Calculated properties

| Crystal | Space group | Functional | Result |
|---|---|---|---|
| cesium magnesium silver telluride CsMgAgTe2 | #67 | optPBE-vdW | orientationally averaged effective hole mass (harmonic average) 0.768 m₀; Hill shear modulus 7.17 GPa; polycrystalline Young's modulus (Hill) 18.74 GPa; Voigt-Reuss-Hill Poisson ratio ν_VRH 0.307; polycrystalline longitudinal sound velocity 2.354 km s⁻¹ |
| lithium thallium bromide LiTlBr2 | #63 | WC | orientationally averaged effective hole mass (harmonic average) 0.694 m₀ |